In<sub>7</sub>Nb (Im-3m) / MACE-MPA-0 (machine-learned potential) (remark: without LO-TO splitting) / highest Γ-point phonon frequency 133 cm⁻¹
B<sub>4</sub>Co<sub>3</sub>Fe<sub>5</sub> (Cm) / LDA / shortest Co–X distance (X in the first shell) 2.095 Å / longest Co–neighbour distance in the first coordination sphere 2.633 Å
TaWAs2 (Pmm2), -1% uniaxial strain along [001] / PBEsol / D(E) averaged from about 0.2 eV below to about 0.2 eV above E<sub>F</sub> 0.402 states/eV per atom / average electron speed at the Fermi level 4.535 10⁵ m/s / ΔE vs. the undeformed cell 1.048 meV/atom / longitudinal stress in uniaxial tension (+) or compression (−) -2.115 GPa
LuIn3 (Pm-3m), on the lattice of LaIn3 / PBE / aggregate compressional wave velocity V<sub>P</sub> 2.381 km/s / polycrystalline transverse sound velocity 1.233 km/s / Debye characteristic temperature from elastic data 135.7 K [experimental value: unstrained LuIn3 (Pm-3m): Debye temperature = 151 K (single crystal, Grüneisen-Bloch fit to resistivity)]
ordered W<sub>0.5</sub>Mo<sub>0.5</sub>Te<sub>2</sub>, 2D slab, +1.6% biaxial strain in its plane / PBE / ionization potential 4.87 eV
Ga<sub>2</sub>N<sub>5</sub>Sc<sub>2</sub>Y (R-3m) / PET-OMat-S (machine-learned potential) / min. optical phonon freq. at Γ (imag. as negative) 69.19 cm⁻¹
Sn8S3Se3Te2 (Pm), +1.5% uniaxial strain along [100] / rev-vdW-DF2 / cell parameter a 4.664 Å / unit cell dimension b 4.166 Å / c 23.11 Å / ρ<sub>calc</sub> 5.687 g/cm^3 / average nearest-neighbor distance 2.750 Å / shortest Se–X distance (X in the first shell) 2.765 Å
In2PAs (R3m) / r²SCAN+D3(BJ) / volume 26.7 Å^3/atom
Mg4PbSiO8 (F-43m), +2% biaxial strain in the (111) plane / PBEsol / volume 11.0 Å^3/atom
ordered Cs<sub>0.75</sub>Rb<sub>1.25</sub>O (Cm), Cm order with 58% unlike pairs / SevenNet-0 (machine-learned potential) (remark: doubtful: it relaxed to a cell whose proportions differ from the given one's by over 8%) / volume 38.8 Å^3/atom
Sm3NiSi2 (Pnma) / PBE / cell parameter a 11.54 Å / unit cell dimension b 4.187 Å / c 11.52 Å
chalcopyrite As<sub>2</sub>BeGe / PET-OMAD-S (machine-learned potential) / volume 19.6 Å^3/atom
CHf<sub>2</sub>N<sub>2</sub>Zr (I4/mmm) / MACE-MPA-0 (machine-learned potential) / bulk modulus B 275 GPa
ilmenite NaBiO3 (R-3) / SevenNet-l3i5 (machine-learned potential) / ΔH<sub>f</sub> -1.17 eV/atom
Co<sub>2</sub>NiRuSi<sub>8</sub> (R3m), +2% biaxial strain in the (10-10) plane / PBEsol / D(E) averaged from about 0.4 eV below to about 0.4 eV above E<sub>F</sub> 0.335 states/eV per atom
ordered Zn<sub>0.75</sub>Cd<sub>0.25</sub>S<sub>0.5</sub>Se<sub>0.25</sub>Te<sub>0.25</sub> (Cm) / r2SCAN / volume 23.9 Å^3/atom